DFT results

2H-MoS2 [P63/mmc], interstitial H, 2H polytype, at the measured lattice, charge +1, atom: Mo with 6 S at 2.37 to 2.42 Å, 3.4 Å from the defect | PBEsol ΔSCF on r2SCAN geometries (remark: such values missed their lab check, which had only other elements) | Mo 3d binding energy shift with respect to the pristine bulk 0.44 eV